Simulation summary

crystal & space group & case & method & remark & result \\
\hline
ZrTi₂S₃Se₃ & R3 & - & HSE06+D3 & - & volume 22.0 Å^3/atom \\
Heusler ScPd2In & Fm-3m & (110) surface, 9.2 Å film & PBEsol & - & E_surf 1.30 J m-2 \\
AuBa₈N₂ & P1̄ & point defect P_{N}, 1 of 6 replaced & HSE06 & - & average DOS within approximately ±0.4 eV of the Fermi level 0.742 states/eV per atom \\
Al₂GaIn₃P₆ & Cm & - & SCAN+rVV10 & - & reciprocal of the direction-averaged inverse hole effective mass 0.265 m₀ \\
Cu6SnO8 & Fm-3m & neutral Cu vacancy, 30-atom cell & PBEsol & - & average DOS within approximately ±0.4 eV of the Fermi level 0.428 states/eV per atom \\
Pb₂Ag₅O₆ & P3̄1m & point defect Cd_{Ag} (3-fold site), 1 of 10 replaced & PBEsol & - & substitution energy E_sub -1.04 eV \\
NbTa₅Ti₂ & I4/mmm & neutral point defect Nb_{Ti}, 32-atom host supercell & r2SCAN & - & average DOS within approximately ±0.4 eV of the Fermi level 1.407 states/eV per atom \\
RuLiO₃ (001) surface & P2₁/m & slab thickness = 21.3 Å & r2SCAN+rVV10 & - & workfunction 6.03 eV \\
CuPd₈ (110) surface & I4/mmm & slab thickness = 11.5 Å & HISS & - & workfunction 5.16 eV \\
AlAg₂ & C2/c & - & HSE06 & doubtful: it includes the strain energy of another functional's geometry & formation enthalpy -0.06 eV/atom \\
RhTeCl & C2/m & 2D sheet, 3 ML & rVV10 & doubtful & effective mass of electrons 0.68 m₀ \\
TbPo (110) surface & Fm3̄m & slab thickness = 9.0 Å & HSE06 & doubtful: it includes the strain energy of another functional's geometry & E_surf 0.51 J m-2 \\